DFT results

LiCuHfSe₃ (#36) by r²SCAN (remark: or more) -> effective hole mass m_h* along the direction of largest mass 50 m_0